DFT results

We ran HSE06 on interstitial Ca (Caᵢ) diffusion in rutile GeO₂ (P4₂/mnm) (path: the lowest for long-range travel along one line, charge +2) (remark: a rival form or path lies close; not checked against measurements) and found that its lowest principal value of the elastic dipole difference, saddle point minus orientation-averaged ground state (positive = expansive) is -21.7 eV, its middle eigenvalue of ΔP = P_saddle − ⟨P_ground state⟩, with ⟨ ⟩ the average over orientations (positive for lattice expansion) is 3.2 eV and its largest eigenvalue of ΔP_ij = P_ij(saddle) − ⟨P_ij(ground state)⟩ averaged over orientations (positive for lattice expansion) is 14.3 eV.
We ran r2SCAN+rVV10 on a C atom (in a molecule with no bond to the surface; bonded to 3 H and Hf; one of 2 alike) of intact adsorbed HfCp2Me2 on α-cristobalite SiO2(101) with 4.9 single silanols per nm² (coverage 0.61 per nm²) and found that its shortest C–H bond length is 1.09 Å, its C-H bond length (max) is 1.10 Å, its carbon–hafnium bond length is 2.24 Å and its z coordinate relative to the highest non-hydrogen atom of the slab without adsorbate is 5.2 Å.
When a short-circuited W(110)/HfO₂(001)/W(110) capacitor with a polar Pca2_1 film (8 cation planes thick, bcc W strained to fit the film, abrupt single-domain model, polarization counted from cubic fluorite, with 1/2 O removed for each outermost cation at its top interface, polarized away from the top interface, planes counted from the interface that the polarization points away from) is calculated with r2SCAN+rVV10 (remark: not checked against measurements), the polar cation–anion offset (out of plane, cation plane no. 2) is 0.29 Å, the polar cation–anion offset (out of plane, cation plane no. 3) is 0.30 Å, the polar cation–anion offset (out of plane, cation plane no. 4) is 0.31 Å, the polar cation–anion offset (out of plane, cation plane no. 5) is 0.31 Å, the polar cation–anion offset (out of plane, cation plane no. 6) is 0.31 Å and the polar cation–anion offset (out of plane, cation plane no. 7) is 0.31 Å.
We ran ωB97M-V/C-PCM//B3LYP-D4 on the aqueous cleavage of the Si-O bond of Si(OH)F2-OSiH3 (a cluster model of SiO2) by acid hydrolysis with H3O⁺ (no further explicit waters, etchant at 1 mol/L, associative path) (remark: this method missed its lab check; the change with temperature is unreliable; with so few waters the barrier may be far off) and found that its decadic logarithm of the Eyring–Polanyi rate per bond in s⁻¹ at 80 °C with etchant at 1 mol dm⁻³ is -0.2 and its decadic logarithm of the Eyring–Polanyi rate per bond in s⁻¹ at 160 °C with etchant at 1 mol dm⁻³ is 1.1.
We ran r2SCAN ΔSCF on r2SCAN+rVV10 geometries on a surface Ti atom (bonded to 5 N, and to N of the adsorbate; 0.2 Å above the adsorbate-free surface's top heavy atom) beside the adsorbed product of the step NH3 → NH2* + H* (NH3 dissociates at a bond to H) on bare TiN (100) substrate (coverage 0.86 per nm²) (remark: its lab check passed, but had no case like this; the program warned about the relaxation's electronic state; its calibration, in a metal, may not carry over; the product may have lower forms) and found that its Ti 2p3/2 BE (vs. E_F, one-point calibration to experiment) is 455.41 eV.
We ran r2SCAN+rVV10 on SiMe3(NMe2) adsorbed on bare Ru(10-10) (coverage 1.09 per nm², intact) (remark: this method missed its lab check; at best metastable, as a reacted form is lower in r2SCAN+rVV10) and found that its E_ad (negative values indicate attraction to the surface) is -1.95 eV.
When the tetragonal (P42/nmc) phase of ZrO₂ with cation-site Ta on 6.25% of cation sites and anion-site N on 3.12% of anion sites (stress-free, one quasi-random Zr30Ta2O62N2 cell) is calculated with HSE06 on r2SCAN+rVV10 geometries (remark: not checked against measurements), the ΔE_HOMO relative to the polar Pca2_1 phase, aligned at the anions is -0.13 eV and the ΔE_C relative to the polar Pca21 phase (aligned at the anions) is 0.18 eV.
When Ti₅Si₃ (P6₃/mcm) (Mn5Si3-type structure, in tension along [2-1-10], other stresses relaxed) is calculated with PBEsol (remark: not checked against measurements), the engineering tensile strain at peak stress is 20 %.
When the reaction Si3H8* → SiH3SiH2* + SiH3* on Si-terminated MnP-type RhSi(011) (axes b < a < c) precovered with 4.4 PF3 per nm² (1.58 nm² cell) is calculated with harmonic transition-state theory on optB88-vdW//rev-vdW-DF2 (remark: the same calculation in rev-vdW-DF2 missed its lab check on clean surfaces' barriers; an adsorbed state may be short-lived; only an estimate, as no saddle converged), the 300 °C reverse rate constant per site at unit coverages, log10(k/s⁻¹) is 5.7.
When Rh migration by the vacancy mechanism in Ru2Al3 (I4/mmm) (on Ru's site, paired with a vacancy of Ru) is calculated with optB86b-vdW on r2SCAN geometries (remark: the same calculation in r2SCAN missed its lab check; an upper bound), the extrinsic diffusion activation energy (fixed vacancy concentration) is 3.03 eV.
We ran r²SCAN on a metal with a share of the trapped electrons at an O vacancy holding one H (charge -1; with two electrons trapped on metals) in a-Ga-Zn-O (cation ratio Ga:Zn = 1:5) (remark: such values missed their lab check; a learned potential made the glass; some sites may ionize in a larger cell; some sites aren't minima in HSE06; most sites are probably less stable than at charge +1) and found that its average absolute value of e²qQ/h (C_Q) for ⁶⁷Zn at 31 such sites occupied by zinc is 23.1 MHz, its smallest absolute ⁶⁷Zn NQCC (C_Q) of 31 sites with Zn in that position is 9.7 MHz, its ⁶⁷Zn C_Q magnitude (max of 31 Zn sites) is 50.8 MHz, its 1σ spread in the magnitude of C_Q(⁶⁷Zn) across 31 Zn sites is 11.0 MHz, its site-averaged ⁶⁷Zn quadrupolar coupling magnitude abs(C_Q) over 3 sites bonded to 2 O is 42.1 MHz and its mean magnitude of the nuclear quadrupole coupling constant C_Q of ⁶⁷Zn over the 6 sites bonded to 2 O and 1 H is 27.1 MHz.
We ran PBEsol on r2SCAN geometries on P on Ru's site in amorphous Ru37Ta37N26 (mean over sites) (remark: not checked against measurements; a learned potential made the glass; only 2 sites gave a value; sites were chosen for an easy hop of the host's atom) and found that its migration barrier into a neighboring Ru vacancy is 1.29 eV.
We ran HSE06 on the Sc_{Hf}-Ti_{Hf} associate in ordered Hf₀.₅Zr₀.₅O₂ (Pc) (polar orthorhombic phase, Hf and Zr in alternate (001) planes, charge 0, spin 1/2, about C1 symmetry, nucleus: Zr with 7 O at 2.03 to 2.26 Å, 3.16 Å from the atom with the most spin) (remark: not checked against measurements; a lower, rearranged state exists) and found that its ⁹¹Zr quadrupole coupling constant C_Q is -35.9 MHz and its quadrupolar asymmetry parameter η_Q is 0.69.
When H in place of one Mo atom in the top plane of the Mo(110) surface (H sits at the side of the vacancy, whose formation is included) is calculated with rev-vdW-DF2 (remark: this method missed its lab check on pure metals; metastable, as the impurity lies lower away from the site), the substitution energy E_sub, H on Mo site, μ_H = ½ μ(H₂, gas), μ_Mo = μ(bulk Mo) is 0.84 eV and the segregation energy ΔE_seg referenced to a like site 4.4 Å beneath the surface (negative values favour this site) is -1.67 eV.
When a surface Co atom (bonded to 9 Co, and to Zn of the adsorbate; level with the adsorbate-free surface's top heavy atom; one of 3 alike) beside reacted ZnMe2 (split into CH3Zn (on Co) and CH3 (on Co)) on clean (0001) surface of cobalt (coverage 1.19 per nm²) is calculated with RPBE ΔSCF on r2SCAN+rVV10 geometries (remark: its lab check passed, but had no case like this; other products may be lower; about the mean of a spin-split line), the Co 2p3/2 chemical shift referenced to the substrate's own Co 2p3/2 line is -0.12 eV.
When the reaction O-SnCl3* + H2O → O-SnCl2(OH)* + HCl (co-reactant's ligand exchange; following O-H* + SnCl4 → O-SnCl3* + HCl; the grafted Sn is bonded to one O and one OH of the surface) on amorphous InGaZnO4 with 6.9 OH per nm² (1.16 nm² cell) is calculated with HSE06-D3(BJ)//r2SCAN+rVV10 (remark: r2SCAN+rVV10 missed its lab check on barriers; a higher saddle may lie on the way; no saddle was found; one patch of a glass that a learned potential made; other bonds change too), the activation energy from the adsorbed state is 1.38 eV.
When outward F diffusion at the Si-terminated h-MoSi₂(101̄1) surface (the most weakly bound atom of an adsorbed layer of 9.8 F atoms/nm² (7 per cell), with the others left on the surface, from its most stable site 2.15 to 4.3 Å deep to that up to 2.15 Å deep) is calculated with rev-vdW-DF2 + harmonic transition-state theory (remark: not checked against measurements; metastable, as a structure with a displaced host atom lies lower), the log₁₀[k(200 °C)/s⁻¹] is 7.4, the log₁₀[k(300 °C)/s⁻¹] is 8.3 and the log₁₀[k(400 °C)/s⁻¹] is 9.0.
When H atom on the mixed Al/Ir-terminated IrAl(110) surface bearing 2.9 N(CH₃)₂/nm² (1.02 nm² cell) is calculated with rev-vdW-DF2, the net charge of the adsorbed species by Bader analysis is -0.15 e, the adsorbate-induced work function change is -0.05 eV and the maximum harmonic vibrational wavenumber of the adsorbate is 1998 cm^-1.
When the F-43m GaP host with selenium incorporated at 3.12% of the phosphorus lattice positions (7.7×10²⁰ cm⁻³) (periodic array of neutral dopants, at the undoped r2SCAN lattice, no spin-orbit coupling) is calculated with HSE06 on r2SCAN geometries (remark: not checked against measurements), the dopant-induced shift of the lowest CBM sublevel is -0.094 eV, the spectral weight of the lowest sublevel of the split CBM is 83 %, the ΔE of the second-lowest split CBM level (doped minus undoped) is 0.207 eV and the spectral weight of the second-lowest level formed by splitting of the conduction band edge E_c is 10 %.
When Lu₂Ni₂Al (Immm) is calculated with RPBE + Boltzmann transport (remark: the same calculation in r2SCAN missed its lab check), the ρ_a(673 K), phonon-limited is 29.3 uOhm cm, the ρ_b(673 K), phonon-limited is 112 uOhm cm, the ρ_ph along the c axis at 673 K is 59.8 uOhm cm and the ρ_ph,avg at 673 K (average over directions) is 50.2 uOhm cm.
We ran HSE06 on r2SCAN geometries on an In atom (bonded to 5 O at 2.08 to 2.27 Å) in a-In-Ga-O (cation ratio In:Ga = 1:5) (defect-free, quenched sample 6) (remark: such values missed their lab check, which had only other elements; a learned potential made the glass) and found that its C_Q(¹¹⁵In) is -117 MHz.
When a surface O atom (bonded to H and Zn, and to Sn of the adsorbate; donating an H bond to O; 0.6 Å above the adsorbate-free surface's top heavy atom) beside the adsorbed product of the step O-SnCl3* + H2O → O-SnCl2(OH)* + HCl (earlier: SnCl4 binds at O-H and loses Cl as HCl) on hydroxyl-terminated wurtzite ZnO(0001) with bridging OH at a surface density of 5.6 nm⁻² (coverage 0.92 per nm²) is calculated with r2SCAN ΔSCF on r2SCAN+rVV10 geometries (remark: its lab check passed, but had no case like this; the slab has an unscreened polarization field; the slab's own field lowers the top's lines by roughly 0.2 eV against the substrate's; the product may have lower forms), the O 1s binding energy (referenced to the vacuum level of the adsorbate-free surface, calibrated to one measured line) is 534.43 eV, the O 1s chemical shift referenced to the substrate's own O 1s line is 1.15 eV and the initial-state contribution to the O 1s core-level shift relative to the substrate peak is 0.41 eV.
We ran PBEsol on rescaled r2SCAN geometries on an added chlorine atom in amorphous W₂N (in one cell, at the highest saddle of the easiest endless path, with nearby atoms W 2.40, W 2.47, W 2.49, N 2.57, W 2.57, N 2.62, N 2.66, W 2.71, W 2.95 Å away, without zero-point energy) (remark: not checked against measurements; the glass itself settled at a saddle, which makes this unsure; for H in metallic glasses such barriers are mostly above the measured ones; a learned potential made the glass) and found that its activation energy Q_p for permeation from gaseous Cl₂ on a per-atom basis is 3.93 eV.
When a Ru atom (bonded to 4 O) of intact adsorbed RuO4 on clean (111) surface of aluminum (coverage 0.91 per nm²) is calculated with r2SCAN on r2SCAN+rVV10 geometries (remark: at best metastable, as a reacted form is lower), the ground-state q_Bader(Ru) is 1.80 e, the atoms-in-molecules (AIM) charge on Ru with the core vacancy present and its charge counted is 1.37 e and the Bader electrons gained by the adsorbate upon core-hole creation (overestimates the charge transfer) is 1.08.